DFT results

When an O atom (bonded to 3 Ga; 2.60 Å from the defect) at interstitial H (charge -1; as a hydroxyl; nearest metals Ga at 2.4 Å, Ga at 2.5 Å, Zn at 2.5 Å, Ga at 2.8 Å and In at 2.8 Å) in amorphous InGaZnO$_{4}$ generated with a cooling rate of 3 K/ps is calculated with HSE06 on r2SCAN geometries (remark: such values missed their lab check; a learned potential made the glass; the structure isn't a minimum in HSE06; metals trap two of the electrons, and in HSE06 such forms are almost never as stable as charge +1; includes a lasting rearrangement of the glass), the ¹⁷O quadrupole coupling C_Q (eQV_zz/h) is 4.65 MHz.